Computed values

Si0.5Ge0.5(100)-(2×1), with one H on each dimer atom, etch step (*Ge)(*Si)Si(OH)2 + H2O(g) → (*Ge)Si(OH)3 + *SiH (H2O breaking the Si-Si back bond; once the site has reacted with 1 H2O), at the Si that starts bonded to O at 1.64, O at 1.65, Si at 2.36 and Ge at 2.41 Å, whose 2.36 Å bond breaks, 1.22 nm² cell / RPBE//r²SCAN+rVV10 (remark: not checked against measurements; one random arrangement of the alloy) / reactant adsorption energy (negative if bound) -0.20 eV / energy change on forming the product from the separated reactants -0.41 eV
H-terminated Ge(110), reaction GeH2(g) + H* → GeH3* (insertion in a surface bond) at a surface Ge atom, in-plane supercell area 1.36 nm² / rev-vdW-DF2//r²SCAN+rVV10 (remark: not checked against measurements) / adsorption energy before reaction (negative if bound) -0.92 eV / E(product) − E(separated reactants) -2.06 eV
α-cristobalite SiO2(101) with 2.4 OSiMe3 and 2.4 OH per nm², reaction O-H* + SiMe3(NMe2) → O-SiMe3* + HNMe2 (first ligand exchange), 1.63 nm² cell / ωB97M-V//r²SCAN+rVV10 with a CCSD(T) cluster correction (remark: not checked against measurements) / adsorption energy before reaction (negative if bound) -0.59 eV / energy change on going from the separated reactants to the separated products -0.91 eV / reaction energy ΔE, separated reactants → adsorbed products (before desorption) -1.21 eV / ΔE_des of the gaseous product 0.30 eV
4H-SiC(000-1) with bilayer steps and an adsorbed H layer, reaction SiH2Cl2(g) + H* → SiH2Cl* + HCl(g) (exchange with a surface group; the two bonds swap partners) at a surface Si atom at a step's edge, in-plane supercell area 2.62 nm² / rev-vdW-DF2//r²SCAN+rVV10 (remark: not checked against measurements) / adsorption energy before reaction (negative if bound) -0.36 eV / energy change on going from the separated reactants to the separated products 0.82 eV / reaction energy ΔE, separated reactants → adsorbed products (before desorption) 0.59 eV / ΔE_des of the gaseous product 0.23 eV
H-saturated Si(100)-(2×1) dimer surface, one H per dimer atom, reaction Si-H* + ZrCp(NMe2)3 → Si-Zr(C5H5)(NMe2)2* + HNMe2 (ligand exchange on a hydrogen-ended surface), in-plane supercell area 1.18 nm² / HSE06-D3(BJ)//r²SCAN+rVV10 (remark: not checked against measurements) / adsorption energy before reaction (negative if bound) -0.81 eV / energy change on going from the separated reactants to the separated products -0.57 eV / reaction energy ΔE, separated reactants → adsorbed products (before desorption) -0.91 eV / ΔE_des of the gaseous product 0.35 eV
HfO2(-111) (monoclinic phase, bare surface), etch step *Hf + *OH + HF(g) → *Hf-F + H2O(g) (HF turning OH into H2O; once the site has reacted with 1 HF), 1.31 nm² slab cell / r²SCAN+rVV10 (remark: not checked against measurements) / adsorption energy before reaction (negative if bound) -0.80 eV / energy change of reaction, separated reactants to products after desorption -0.35 eV / reaction energy before product desorption, relative to the separated reactants -1.20 eV / energy change on desorption of the gaseous product 0.85 eV
H-passivated Si(001)-2×1, except at the reaction site, with a single Sn atom in the closest non-bonded top-layer site of the same type, reaction Ge2H6(g) → GeH3* + GeH3* (dissociative adsorption) at the two atoms of one dimer (bare Si and bare Si), in-plane supercell area 2.36 nm² / RPBE//r²SCAN+rVV10 (remark: not checked against measurements) / adsorption energy before reaction (negative if bound) 0.25 eV / E(product) − E(separated reactants) -1.82 eV
fluorinated monoclinic ZrO2(-111), with 18.0 F per nm², etch step *ZrF4 + HF(g) → *ZrF4-F + H (on 1 O) (HF splitting its H-F bond), at a site with one Zr that starts bonded to O at 1.97, O at 1.99, O at 2.24, F at 2.02, F at 2.07, F at 2.16 and F at 2.36 Å, 1.33 nm² cell / RPBE//r²SCAN+rVV10 (remark: not checked against measurements; the surface is metastable, as it has a lower form) / reactant adsorption energy (negative if bound) -0.01 eV
β-Si3N4(0001) with 6.0 NH2 and 6.0 NH per nm², reaction N-AlEt2* + NH3 → N-AlEt(NH2)* + C2H6 (co-reactant's ligand exchange; following N-H* + AlEt3 → N-AlEt2* + C2H6; the grafted Al is bonded to one N and two NH2 of the surface), 1.50 nm² cell / RPBE//r²SCAN+rVV10 (remark: not checked against measurements) / adsorption energy before reaction (negative if bound) 0.00 eV / energy change on going from the separated reactants to the separated products -1.14 eV / energy change from the separated reactants to the separated products, at the energetically preferred site found -1.44 eV / reaction energy ΔE, separated reactants → adsorbed products (before desorption) -1.02 eV / ΔE_des of the gaseous product -0.13 eV
clean Si(001)-2×1, with one As atom just under the site, reaction AsH3(g) → AsH2* + H* (dissociative adsorption) at the two atoms of one dimer (bare Si and bare Si), 2.36 nm² cell / RPBE//r²SCAN+rVV10 (remark: not checked against measurements; its electronic state is in doubt) / adsorption energy before reaction (negative if bound) -0.38 eV / E(product) − E(separated reactants) -1.69 eV
hydroxyl-terminated α-Al2O3(0001), 15.3 bridging OH per nm², reaction O-H* + Ti(OiPr)4 → O-Ti(OiPr)3* + iPrOH (first ligand exchange), in-plane supercell area 1.37 nm² / ωB97M-V//r²SCAN+rVV10 (remark: not checked against measurements) / adsorption energy before reaction (negative if bound) -1.74 eV / energy change on going from the separated reactants to the separated products -0.94 eV / energy change from the separated reactants to the separated products, at the energetically preferred site found -1.32 eV / reaction energy ΔE, separated reactants → adsorbed products (before desorption) -1.86 eV / ΔE_des of the gaseous product 0.92 eV
H-terminated GaN(0001)-(2×2) with N adatoms, reaction GeH4(g) + H* → GeH3* + H2(g) (exchange with a surface group; the molecule's H atom bonds to the surface group's H atom, and the rest of the molecule stays on the surface) at a surface N adatom, in-plane supercell area 1.05 nm² / ωB97M-V//r²SCAN+rVV10 (remark: not checked against measurements) / adsorption energy before reaction (negative if bound) -0.36 eV / energy change on going from the separated reactants to the separated products 0.06 eV / reaction energy ΔE, separated reactants → adsorbed products (before desorption) -0.04 eV / ΔE_des of the gaseous product 0.10 eV
surface-fluorinated rutile TiO2(110) with F coverages of 5.2 nm⁻² (terminal) and 5.2 nm⁻² (bridging), etch step *TiF2 + HCl(g) → *TiF2-Cl + H (on 1 O) (HCl splitting its H-Cl bond), before the step, one Ti at the site has bonded neighbors O at 1.86, 1.90, 1.90, 2.02 Å and F at 1.97, 1.97 Å, simulation cell area 1.15 nm² / RPBE//r²SCAN+rVV10 (remark: not checked against measurements; sensitive to the slab's thickness; the surface is metastable, as it has a lower form) / adsorption energy before reaction (negative if bound) 0.06 eV